Simulation summary

With linear response in PBEsol, we obtain for Lu2RuHg in P4/mmm a total EPC strength of 0.33.

With linear response in PBEsol, we obtain for PdPt2 in P63/mmc a total EPC strength of 0.45.

Calculations on Rh3TlSn2 in P6/mmm with linear response in PBEsol yield a total EPC strength of 0.26.

Calculations on La4Th in I4/m with linear response in PBEsol yield a total EPC strength of 1.72.